First-principles data

| formula | space group | case | theory | remark | result |
|---|---|---|---|---|---|
| TiTa<sub>3</sub>Mn<sub>8</sub> | P3m1 | substitutional zirconium impurity at the tantalum site (next to 12 Mn, 3 Ta and 1 Ti), 1/9 substitution | r2SCAN | doubtful | total magnetic moment per cell 27.45 μ_B |
| GeCu<sub>2</sub>O<sub>4</sub> | C2/c | substitutional titanium impurity at the germanium site, 1/4 substitution | r²SCAN+rVV10 | - | total magnetic moment per cell 0.000 μ_B; maximum atom-resolved spin moment 0.689 μ_B |
| NaCaCrH6 | F-43m | neutral Cr vacancy, 36-atom cell | r2SCAN | - | total magnetic moment per cell 8.001 μ_B; maximum atom-resolved spin moment 2.747 μ_B |
| In5Al3Sb8 | Cm | neutral In vacancy (site 4 of 5), 48-atom cell | LDA | doubtful | total magnetic moment per cell 0.000 μ_B; maximum atom-resolved spin moment 0.000 μ_B |
| KLaSiS<sub>4</sub> | P2<sub>1</sub> | substitutional strontium impurity at the potassium site, 1/4 substitution | PBEsol | doubtful | total magnetic moment per cell 0.216 μ_B; maximum atom-resolved spin moment 0.020 μ_B |
| zinc-blende beryllium monosulfide | - | substitutional bromine impurity at the sulfur site, x_Br = 6.25% | SOGGA | doubtful | total magnetic moment per cell 0.107 μ_B; maximum atom-resolved spin moment 0.003 μ_B |
| Sn2TiO4 | P42/mbc | Mn substituting for Ti, 1 in 4 | PBEsol | - | total magnetic moment per cell 3 μ_B; maximum atom-resolved spin moment 2.431 μ_B |
| wolframite-type ScNbO4 | P2/c | Gd substituting for Sc, 1 in 4 | PBEsol | - | total magnetic moment per cell 7 μ_B; maximum atom-resolved spin moment 6.739 μ_B |
| cesium nonachlorodibismuthate | P321 | substitutional lead impurity at the bismuth site, 1/4 substitution | PBEsol+D3(BJ) | - | total magnetic moment per cell 1 μ_B; maximum atom-resolved spin moment 0.188 μ_B |
| Mg3VO4 | Cmmm | Li substituting for Mg (site 1 of 2), 1 in 12 | r²SCAN+D3(BJ) | doubtful | total magnetic moment per cell 0.481 μ_B; maximum atom-resolved spin moment 2.267 μ_B |
| hexagonal La2O2S | P-3m1 | As substituting for S, under +3% of biaxial strain in the (0001) plane, 25% As | MS2 | - | total magnetic moment per cell 1 μ_B; maximum atom-resolved spin moment 0.324 μ_B |
| Mg2SnSiN4 | P21 | neutral N vacancy (site 1 of 4), 32-atom cell | LDA | - | total magnetic moment per cell 0.998 μ_B; maximum atom-resolved spin moment 0.290 μ_B |
| famatinite Cu<sub>3</sub>SbS<sub>4</sub> | - | substitutional cobalt impurity at the antimony site, 1/4 substitution | PBEsol | doubtful | total magnetic moment per cell 0.566 μ_B |
| vanadyl molybdate | P4/n | substitutional lutetium impurity at the molybdenum site, 1/4 substitution | PBEsol | - | total magnetic moment per cell 0.000 μ_B; maximum atom-resolved spin moment 0.000 μ_B |
| dugganite-type Pb<sub>3</sub>Mn<sub>3</sub>P<sub>2</sub>TeO<sub>14</sub> | - | substitutional germanium impurity at the phosphorus site, 1/4 substitution | r2SCAN | not the ground state | total magnetic moment per cell 29 μ_B; maximum atom-resolved spin moment 4.235 μ_B |
| ordered CdSe<sub>0.375</sub>Te<sub>0.625</sub> | Cm | neutral cadmium vacancy defect (site 4 of 5), simulation box of 32 atoms | MGGAC | doubtful: the moment doesn't fit the electron count, so bands are partly filled on this k-mesh | total magnetic moment per cell 1.511 μ_B; maximum atom-resolved spin moment 0.325 μ_B |
| WZ indium monophosphide | - | substitutional nickel impurity at the indium site, 1/18 substitution | WC | doubtful: the moment doesn't fit the electron count, so bands are partly filled on this k-mesh | total magnetic moment per cell 1.498 μ_B; maximum atom-resolved spin moment 0.741 μ_B |
| RbMnSe<sub>2</sub> | I-4m2 | neutral selenium vacancy defect, simulation box of 36 atoms | HSE06 | - | total magnetic moment per cell 38 μ_B; maximum atom-resolved spin moment 4.337 μ_B |
| Mg4Zn4S5Te3 | P3m1 | Bi substituting for Te (site 3 of 3), 1 in 9 | PBEsol | doubtful | total magnetic moment per cell 0.124 μ_B; maximum atom-resolved spin moment 0.030 μ_B |
| Ba<sub>2</sub>RuFeO<sub>6</sub> | Fm-3m | substitutional sulfur impurity at the oxygen site, 1/24 substitution | r2SCAN | not the ground state; doubtful: the cells may be in different spin or electronic states, so their differences needn't come from the stated change | total magnetic moment per cell 31.81 μ_B |
| La<sub>2</sub>Ti<sub>2</sub>SiO<sub>9</sub> | C2/m | substitutional hafnium impurity at the lanthanum site (19-fold site), 1/4 substitution | PBEsol | doubtful: the moment doesn't fit the electron count, so bands are partly filled on this k-mesh | total magnetic moment per cell 0.500 μ_B; maximum atom-resolved spin moment 0.267 μ_B |
| scheelite-type barium tungsten oxide | I4<sub>1</sub>/a | substitutional cerium impurity at the barium site, 1/4 substitution | PBEsol | - | total magnetic moment per cell 2 μ_B; maximum atom-resolved spin moment 1.073 μ_B |
| Ba<sub>3</sub>MoO<sub>6</sub> | R-3 | substitutional fluorine impurity at the oxygen site (site 1 of 2), 1/24 substitution | PBEsol | doubtful | total magnetic moment per cell 0.484 μ_B; maximum atom-resolved spin moment 0.092 μ_B |
| hexagonal dilithium peroxide | - | substitutional copper impurity at the lithium site (site 2 of 2), x_Cu = 6.25% | r2SCAN | doubtful | total magnetic moment per cell 2 μ_B |
| Ga<sub>4</sub>Al<sub>2</sub>PSb<sub>5</sub> | P3m1 | substitutional germanium impurity at the gallium site (site 4 of 4), 1/12 substitution | r²SCAN+rVV10 | doubtful | total magnetic moment per cell 0.310 μ_B; maximum atom-resolved spin moment 0.036 μ_B |
| tialite (dialuminium titanium pentaoxide) | - | substitutional chromium impurity at the titanium site, 1/6 substitution | PBEsol | - | total magnetic moment per cell 2 μ_B; maximum atom-resolved spin moment 1.629 μ_B |
| Sc<sub>4</sub>Co<sub>3</sub>Ga | P4/mmm | substitutional zinc impurity at the gallium site, 1/4 substitution | r2SCAN | doubtful | total magnetic moment per cell 4.837 μ_B |
| GaAl<sub>4</sub>As<sub>2</sub>Sb<sub>3</sub> | P1 | neutral antimony vacancy defect (next to 4 Al), simulation box of 40 atoms | PBEsol | doubtful: the moment doesn't fit the electron count, so bands are partly filled on this k-mesh | total magnetic moment per cell 0.750 μ_B; maximum atom-resolved spin moment 0.124 μ_B |
| Mg2FeCo3 | R-3m | Zn substituting for Co, 1 in 12 | r2SCAN | doubtful | total magnetic moment per cell 26.23 μ_B |
| WAlO<sub>4</sub> | C2/m | substitutional lead impurity at the aluminum site, 1/6 substitution | LDA | - | total magnetic moment per cell 0.999 μ_B; maximum atom-resolved spin moment 0.671 μ_B |
| K<sub>2</sub>CuNiF<sub>6</sub> | I4/mmm | substitutional calcium impurity at the potassium site, 1/6 substitution | vdW-DF | - | total magnetic moment per cell 4 μ_B; maximum atom-resolved spin moment 1.538 μ_B |
| K<sub>5</sub>AuO<sub>2</sub>Te | P4/mmm | neutral tellurium on the gold site, simulation box of 36 atoms | r2SCAN | - | total magnetic moment per cell 1 μ_B; maximum atom-resolved spin moment 0.245 μ_B |